DFT results

HZO (HfZrO4) (space group Pc, No. 7), Al–Ti defect pair (Al_Zr–Ti_Hf), chemically ordered alloy, most stable configuration at every charge state / DFT-HSE06 (remark: the pair may not be bound; the supercell may bias an open shell's anisotropy; a doubtful electronic state; not checked against measurements) / thermodynamic transition level ε(-2/-3) relative to the valence band maximum at a hydrostatic volumetric strain of +1.5% 5.159 eV / thermodynamic transition level ε(-2/-3) relative to the valence band maximum under -2% biaxial strain in the (001) plane 5.358 eV / thermodynamic transition level ε(-2/-3) relative to the valence band maximum under +2% biaxial strain in the (001) plane 5.176 eV / (-2/-3) charge transition level above the VBM at -1% strain under uniaxial stress along [100] 5.204 eV / (-2/-3) charge transition level above the VBM at +1% strain under uniaxial stress along [100] 5.242 eV
zinc(II) oxide (ZnO), Sn–vacancy defect pair (Sn_Zn–V_Zn), charge-state-specific ground-state geometry / DFT-HSE06 (remark: not checked against measurements) / thermodynamic transition level ε(+1/0) relative to the valence band maximum at a hydrostatic volumetric strain of +1.5% 0.555 eV / thermodynamic transition level ε(+1/0) relative to the valence band maximum under -2% biaxial strain in the (001) plane 0.468 eV / thermodynamic transition level ε(+1/0) relative to the valence band maximum under +2% biaxial strain in the (001) plane 0.571 eV / defect level E(+1/0) − E_v in the most stable orientation, uniaxially stressed along [100] to -1% strain 0.492 eV / defect level E(+1/0) − E_v in the most stable orientation, uniaxially stressed along [100] to +1% strain 0.504 eV